When SrMgAl<sub>3</sub>Si (P3m1, trigonal) is calculated with WC (remark: doubtful: it includes the strain energy of another functional's geometry), the energy of mixing from SrMgSi4 and SrMgAl4 in the P6/mmm structure is -42.58 meV/atom.